Computed values

1. HfNb4 intermetallic (space group C2/m): r2SCAN+SOC V/N 18.8 Å3/atom
2. Pb2HfZrO6 (space group R3): optB88-vdW V/N 16.2 Å3/atom
3. In3GaTeS3 (space group Pm): LDA (remark: doubtful: it relaxed to a cell whose proportions differ from the given one's by over 8%) V/N 23.6 Å3/atom
4. NaGaGeSe4 (space group I-4): HSE06 V/N 28.3 Å3/atom